First-principles data

[r²SCAN] cubic BAs (space group F4̄3m), migration of the Se_As–V_As pair, zinc-blende, neutral (remark: In r2SCAN the search met a form with two or more host atoms on other elements' sites, 4.9 eV under the path's top; The r2SCAN search in 64 sites also met a path whose top is at only about 6.1 eV; The program warned of unstable_filling at the lowest form or on the highest hop, so an electronic state may not be the lowest; At the highest saddle the closed shell isn't the lowest electronic state): Em (3D) = 6.68 eV
[r2SCAN with HSE06 band edges] ferroelectric SrBi₂Nb₂O₉, F atom occupying an O lattice site, Wyckoff site 4a, x = 0, y = 0.3, z = 0.46 (remark: further charges may be stable): unpaired-spin count for q = +1 = 0.00, unpaired-spin count for q = 0 = 1
[r²SCAN] La2Y3Ni2 (space group C2/m), (20-1) surface, ending in La over Y: surface energy = 0.85 J/m²
[r²SCAN] tetragonal Mg₂Ir₅GaB₂(210) (space group P4/mbm), outermost layer Mg, subsurface 2 Ir (out of Ir₃Ga) and Mg: workfunction = 4.62 eV